Computed values

Compound, Case, Theory, Remark, Result
"SiH3CH3/CoSi2(111) (Si termination, PF3 precoverage 1.8 nm⁻²)", supercell area of 1.12 nm², rev-vdW-DF2, -, adsorbate net charge from Bader charge analysis -0.01 e; adsorption-induced work function change -0.11 eV; largest harmonic frequency of the adsorbed species 3022 cm-1
CH2CCHC surface species on a Ni2Al3(10-11) slab with aluminum termination, -, rev-vdW-DF2, -, adsorbate net charge from Bader charge analysis -3.50 e; ΔΦ_ads at an area of 1.21 nm² per adsorbate 0.16 eV; largest harmonic frequency of the adsorbed species 2972 cm-1
CH3CHI adsorbed on Mo(110) precovered with 2.3 acac per nm², "1.75 nm² cell, acac: acetylacetonate", rev-vdW-DF2, an adsorbed state may be short-lived; the layer has a lower arrangement that the search missed, adsorbate net charge from Bader charge analysis -0.48 e
NF3 adsorbed on bare In0.5Ga0.5As(110), "coverage 0.69 per nm², intact", r2SCAN+rVV10, "the alloy is an ordered stand-in; at best metastable, as a reacted form is lower in r2SCAN+rVV10", "Q_Bader(adsorbate), net -0.03 e; vacuum level shift upon adsorption -0.11 eV"
adsorbed N2H4 on Ir(111) with preadsorbed CH2CHCH2 at 2.9 per nm², supercell area of 1.03 nm², rev-vdW-DF2, -, adsorbate net charge from Bader charge analysis 0.21 e; adsorption-induced work function change 0.11 eV; largest harmonic frequency of the adsorbed species 3385 cm-1
Si-terminated C49-TiSi2(021) slab (cell edges a < c < b) with adsorbed SiBrN(CH3)2, -, rev-vdW-DF2, -, adsorbate net charge from Bader charge analysis -0.44 e; ΔΦ_ads at an area of 1.36 nm² per adsorbate -0.54 eV; largest harmonic frequency of the adsorbed species 3021 cm-1
atomic H adsorbed on Ru(0001) precovered with 4.9 I per nm², 1.02 nm² cell, rev-vdW-DF2, -, adsorbate net charge from Bader charge analysis -0.23 e; adsorption-induced work function change 0.01 eV; largest harmonic frequency of the adsorbed species 1220 cm-1
"HNMe2 adsorbed on hydroxylated α-Al2O3(0001), with 5.1 terminal OH and 5.1 bridging OH per nm²", 0.73 intact molecules per nm², r2SCAN+rVV10, "at best metastable, as a reacted form is lower in r2SCAN+rVV10; a bond of the surface opens", "Q_Bader(adsorbate), net 0.03 e; vacuum level shift upon adsorption -1.02 eV"
"adsorbed Al(CH3) on RhAl(110) (mixed Al/Rh termination, Al precoverage 9.9 nm⁻²)", supercell area of 1.01 nm², rev-vdW-DF2, -, adsorbate net charge from Bader charge analysis 0.96 e; adsorption-induced work function change 0.01 eV; largest harmonic frequency of the adsorbed species 3005 cm-1
TiCl4 adsorbed on Al-terminated Al3Ti(110) precovered with 17.1 H per nm², 1.4 nm² cell, rev-vdW-DF2, an adsorbed state may be short-lived; the search may have missed a lower arrangement of the layer, adsorbate net charge from Bader charge analysis -0.83 e; adsorption-induced work function change 0.70 eV; largest harmonic frequency of the adsorbed species 439 cm-1
cyclo[CCHCHCHCH] adsorbed on Si-terminated hexagonal MoSi2(10-11), -, rev-vdW-DF2, -, adsorbate net charge from Bader charge analysis -1.33 e; ΔΦ_ads at an area of 1.07 nm² per adsorbate -0.52 eV; largest harmonic frequency of the adsorbed species 3126 cm-1
RhF6 adsorbed on Si-terminated MnP-type RhSi(011) (axes b < a < c) precovered with 3.8 N(CH3)2 per nm², 1.58 nm² cell, rev-vdW-DF2, "the layer rearranges into a higher form than its reference, and a lower one may exist", adsorbate net charge from Bader charge analysis -2.38 e; adsorption-induced work function change 1.36 eV; largest harmonic frequency of the adsorbed species 585 cm-1
Al(CH3)Cl adsorbed on RuAl(110) exposing both Al and Ru atoms, -, rev-vdW-DF2, -, adsorbate net charge from Bader charge analysis 0.53 e; ΔΦ_ads at an area of 1.01 nm² per adsorbate -0.05 eV; largest harmonic frequency of the adsorbed species 3037 cm-1
CHCCHC adsorbed on the Rh(100) surface, -, rev-vdW-DF2, -, adsorbate net charge from Bader charge analysis -0.65 e; ΔΦ_ads at an area of 1.16 nm² per adsorbate -0.41 eV; largest harmonic frequency of the adsorbed species 3021 cm-1
SiH2CH3 adsorbed on Ni-terminated δ-Ni2Si(100) (axes b < a < c) precovered with 2.9 CH2CHCH2 per nm², 1.05 nm² cell, rev-vdW-DF2, "the layer rearranges into a higher form than its reference, and a lower one may exist", adsorbate net charge from Bader charge analysis 0.12 e; adsorption-induced work function change -0.08 eV; largest harmonic frequency of the adsorbed species 3055 cm-1
CH3C surface species on a NiAl(100) slab with aluminum termination, -, rev-vdW-DF2, "some starts fell apart, so it may be short-lived", adsorbate net charge from Bader charge analysis -2.09 e; ΔΦ_ads at an area of 1.0 nm² per adsorbate -0.15 eV; largest harmonic frequency of the adsorbed species 2960 cm-1
Al(N(CH3)3) adsorbed on Al-terminated D023-ZrAl3(110), -, rev-vdW-DF2, -, adsorbate net charge from Bader charge analysis 0.29 e; ΔΦ_ads at an area of 1.47 nm² per adsorbate -1.11 eV; largest harmonic frequency of the adsorbed species 3033 cm-1
"acetic acid adsorbed on hydroxylated monoclinic ZrO2(001), with 7.5 bridging OH per nm²", 0.93 intact molecules per nm², r2SCAN+rVV10, "at best metastable, as a reacted form is lower in r2SCAN+rVV10", "Q_Bader(adsorbate), net 0.00 e; vacuum level shift upon adsorption -0.50 eV"